NbMo3 (110) (space group Fm-3m), 4.5 Å film; r2SCAN+D3(BJ)-ATM; density of states within about 0.2 eV of the Fermi energy 0.988 states/eV per atom
Fe3Ir, (100) film, about 8 Å thick ({0001} on the underlying hexagonal axes); HSE06; density of states within about 0.2 eV of the Fermi energy 0.375 states/eV per atom; spin polarisation near the Fermi level -40.42 %; largest atomic spin magnetic moment 3.323 μB
Sr5Si4 (010) (space group C2/m), 9.6 Å film; LDA; density of states within about 0.2 eV of the Fermi energy 0.573 states/eV per atom
BaIn4Sb2 (space group C2/m); GGA-PBEsol; density of states within about 0.2 eV of the Fermi energy 0.314 states/eV per atom; isotropic shear modulus μ (Hill approximation) 13.19 GPa; modulus of elasticity (Hill average) 35.31 GPa; isotropic Poisson ratio (VRH) 0.339; aggregate compressional wave velocity VP 2.855 km s⁻¹; transverse sound velocity vt of the polycrystalline aggregate 1.409 km s⁻¹
CaAuZn3 (100) (space group I4mm), 6.1 Å film; HSE03 (remark: doubtful); density of states within about 0.2 eV of the Fermi energy 0.383 states/eV per atom
NbIr4Al5 (101) (space group P4/mmm), 8.7 Å film; HSE06; density of states within about 0.2 eV of the Fermi energy 0.296 states/eV per atom
WPd4, (001) film, about 8 Å thick, with Ni for the outermost Pd; rev-vdW-DF2; density of states within about 0.2 eV of the Fermi energy 1.020 states/eV per atom
BaMg5Ga2 (100) (space group Immm), 11.2 Å film; HSE12; density of states within about 0.2 eV of the Fermi energy 0.355 states/eV per atom
MgZnGa (11-20) (space group P-6m2), 13.0 Å film; r²SCAN; density of states within about 0.2 eV of the Fermi energy 0.358 states/eV per atom
TaNb3Ru4 (110) (space group P4/mmm), 8.6 Å film; GGA-PBEsol; density of states within about 0.2 eV of the Fermi energy 1.000 states/eV per atom
Sr2MgZn, (110) film, about 8 Å thick; r²SCAN (remark: doubtful); density of states within about 0.2 eV of the Fermi energy 1.044 states/eV per atom
NbMo5 (space group C2/m), (010) surface, 8.9 Å film; HSE06 (remark: doubtful); density of states within about 0.2 eV of the Fermi energy 0.531 states/eV per atom